We ran r2SCAN meta-GGA on cubic AgVF<sub>6</sub> in Ia-3 and found that its magnetic moment per atom is 0.00 Bohr magnetons per atom.
When tetragonal copper(I) aluminate in P4<sub>1</sub>2<sub>1</sub>2 is calculated with r2SCAN meta-GGA, the magnetic moment per atom is 0.00 Bohr magnetons per atom.
We ran r²SCAN+rVV10 on trigonal GeAs<sub>4</sub>Te<sub>7</sub> in P-3m1 and found that its magnetic moment per atom is 0.00 Bohr magnetons per atom.
When orthorhombic neodymium sesquiselenide in Fddd is calculated with r2SCAN meta-GGA (remark: 4f moments left out), the magnetic moment per atom is 0.00 Bohr magnetons per atom.
We ran r2SCAN meta-GGA on monoclinic La<sub>2</sub>PdGe in P2<sub>1</sub>/m and found that its magnetic moment per atom is 0.00 Bohr magnetons per atom.
We ran r2SCAN meta-GGA on tetragonal BaGeAs<sub>2</sub> in I-42d and found that its magnetic moment per atom is 0.00 Bohr magnetons per atom.
We ran r2SCAN meta-GGA on ZrAsP in Pnma and found that its magnetic moment per atom is 0.00 Bohr magnetons per atom.
We ran r2SCAN meta-GGA on monoclinic YWO<sub>4</sub> in P2/c and found that its magnetic moment per atom is 0.00 Bohr magnetons per atom.
We ran HSEsol on rhombohedral AgCd<sub>26</sub>Se<sub>26</sub>At in R3m and found that its magnetic moment per atom is 0.00 Bohr magnetons per atom.
When orthorhombic Ba<sub>2</sub>SrCu<sub>2</sub>Sc<sub>2</sub>O<sub>5</sub>Se<sub>2</sub> in Cmmm is calculated with r2SCAN meta-GGA, the magnetic moment per atom is 0.00 Bohr magnetons per atom.
We ran r2SCAN meta-GGA on orthorhombic CsPt<sub>5</sub>SnTe<sub>2</sub> in Cmmm and found that its magnetic moment per atom is 0.00 Bohr magnetons per atom.
We ran r²SCAN+rVV10 on tetragonal In<sub>2</sub>SnTe in I-42d and found that its magnetic moment per atom is 0.00 Bohr magnetons per atom.
We ran r2SCAN meta-GGA on orthorhombic TcAlGe in Cmcm and found that its magnetic moment per atom is 0.00 Bohr magnetons per atom.
We ran r2SCAN meta-GGA on Sc4N3 in R-3m and found that its magnetic moment per atom is 0.00 Bohr magnetons per atom.
We ran r2SCAN meta-GGA on orthorhombic CaAu in Cmcm and found that its magnetic moment per atom is 0.00 Bohr magnetons per atom.
We ran r2SCAN meta-GGA on monoclinic Ga<sub>5</sub>Al<sub>3</sub>GeO<sub>14</sub> in C2/m and found that its magnetic moment per atom is 0.00 Bohr magnetons per atom.
When monoclinic niobium diarsenide in C2/m is calculated with r2SCAN meta-GGA, the magnetic moment per atom is 0.00 Bohr magnetons per atom.
When triclinic Al<sub>7</sub>Te<sub>8</sub>I<sub>3</sub>Cl<sub>2</sub> in P1 is calculated with r²SCAN+D4, the magnetic moment per atom is 0.00 Bohr magnetons per atom.
When Ta9Au2 in P4/nmm is calculated with r2SCAN meta-GGA, the magnetic moment per atom is 0.00 Bohr magnetons per atom.
We ran r²SCAN+rVV10 on cubic Li<sub>3</sub>VSe<sub>4</sub> in P-43m and found that its magnetic moment per atom is 0.00 Bohr magnetons per atom.
We ran r2SCAN meta-GGA on monoclinic CsCuHfS<sub>3</sub> in P2<sub>1</sub>/m and found that its magnetic moment per atom is 0.00 Bohr magnetons per atom.
When trigonal Nb<sub>2</sub>Pb<sub>2</sub>C in P-3m1 is calculated with r2SCAN meta-GGA, the magnetic moment per atom is 0.00 Bohr magnetons per atom.
When orthorhombic PdAlF<sub>7</sub> in C222<sub>1</sub> is calculated with r2SCAN meta-GGA, the magnetic moment per atom is 0.00 Bohr magnetons per atom.
We ran r2SCAN meta-GGA on tetragonal lithium calcium germanate in I-42m and found that its magnetic moment per atom is 0.00 Bohr magnetons per atom.